{"formula": "baddeleyite (zirconia)", "case": "C_O–Hf_Zr complex, charge +1, spin 1/2, on the O site with 3 Zr at a mean 2.09 Å, about C1 symmetry, nucleus: Zr with 7 O at 2.04 to 2.29 Å, 3.15 Å from the atom with the most spin", "xc": "HSE06", "remark": "the isotropic part lacks core polarization", "axial hyperfine parameter b of ⁹¹Zr (defined by A∥ = a + 2b) [MHz]": -2.08}